First-principles data

We ran PET-OMat-S (machine-learned potential) on Sr₂Ca₂Pt₂Pd (R3m) and found that its shear modulus (Hill average) is 18.35 GPa, its Young's modulus (Hill average) is 48.48 GPa, its highest zone-centre vibration of the computed cell is 175.6 cm⁻¹, its energy of mixing from Ca4Pt2Pd and Sr4Pt2Pd in the R-3m structure is 20.13 meV/atom, its Poisson's ratio (Hill average) is 0.321 and its longitudinal speed of sound in a polycrystal is 3.234 km/s.
When ZrTiTaGe2 (Cmmm) is calculated with BEEF-vdW, the formation energy is -0.60 eV/atom.
We ran DFT-HSE06 on the (0001) face of Ag₂CuAl₂ (R3̄m) (10.7 Å film) and found that its calculated band gap is 0.00 eV.
We ran DFT-HSE06 on a (101̄1) surface slab of CoNi₂Al₂ (about 9 Å thick (on the ordered crystal's own axes), with In for the outermost Al) (remark: doubtful) and found that its work function is 3.99 eV.
When the (100) face of Y₄Ru₃Ni (I4/mmm) (11.9 Å film) is calculated with PET-OMat-S (machine-learned potential), the surface energy is 1.37 J/m2.
When a (101̄0) surface slab of Mg₂Co₃Ga (about 8 Å thick (on the ordered crystal's own axes), with Cu for the outermost Co) is calculated with DFT-PBEsol, the work function is 3.96 eV.
When CdIn₂SiAs₄ (I4̄2m) is calculated with DFT-PBEsol, the volume is 25.9 Å³/atom.
When the (110) face of Ni₂MnIn (Fm3̄m) (6.3 Å film) is calculated with DFT-PBEsol, the density of states within about 0.2 eV of the Fermi level is 0.663 states/eV per atom, the spin polarisation near the Fermi level is -22.10 % and the largest spin moment on one atom is 3.731 μB.